Computed values

Within PBEsol+DMFT, Sr2CoAuN (P4/mmm) is found to have a maximum PM-phase persistent d-shell moment of 0.818 μ_B and a highest instantaneous on-site magnetic moment of the d electrons of 1.668 μ_B.